Computed values

With DFT (PBEsol), we obtain for trigonal In2GaPSb2 (space group P3m1, no. 156) a calculated Eg of 0.00 eV. Calculations on the (010) facet of orthorhombic Sr3Mg2Au3Sn (space group Amm2, no. 38) (20.2 Å film) with HSE12s yield a calculated Eg of 0.00 eV. Calculations on rhombohedral AuAg4 (space group R-3m, no. 166) with HSE06 hybrid DFT yield a calculated Eg of 0.00 eV. With GW (G0W0 from r2SCAN), we obtain for the (110) surface of Pb3SnSe4 (space group P4/mmm) (9.1 Å film) a calculated Eg of 0.92 eV.